DFT results

- aluminum arsenide (AlAs) in F4̄3m, copper interstitial at the As-core 90-degree Shockley partial, Burgers vector 1/6⟨112⟩, line along ⟨110⟩, glide plane (111), core structure: glide set, with the double-period reconstruction, one defect per 16.1 Å of line: r²SCAN distance from Cu to its nearest atom (at the core, charge -1) 2.30 Å, Löwdin charge of Cu (at the core, charge -1) 0.77 e, distance of its best site from the core's centre (charge -1) 0.9 Å, excess Voronoi volume of its best site in the clean core (charge -1) 1.7 %